Computed values

When orthorhombic BNTi₂ (space group #63) (shear strain of +2.25% between the [100] and [010] directions) is calculated with HSE06, the density of states within about 0.2 eV of the Fermi level is 0.212 states/eV per atom, the energy relative to the unstrained cell is 2.398 meV/atom and the shear stress is 3.370 GPa. When tetragonal magnesium titanium nitride MgTiN₂ (space group #141) is calculated with PBEsol, the density of states within about 0.2 eV of the Fermi level is 0.027 states/eV per atom.